Computed values

PBE+D3(BJ) gives a two-dimensional (2D) nanosheet of trigonal MoSeTe (P-3m1) (1-layer) (remark: doubtful) an ionisation energy of 5.46 eV.

PBEsol gives trigonal PtSeTe(11-20) surface (P3m1) (5.9 Å thick) a surface energy per unit area of 0.86 J/m2.

PBEsol predicts that η-AuSn4(110) surface (Ccce) (5.8 Å thick) (remark: doubtful: it includes the strain energy of another functional's geometry) has a surface energy per unit area of 0.49 J/m2.

PBEsol gives cubic ZrPtGe(110) surface (F-43m) (10.8 Å thick) (remark: doubtful: the gap is so narrow that the bands may be crossed or inverted) a computed Eg of 0.13 eV.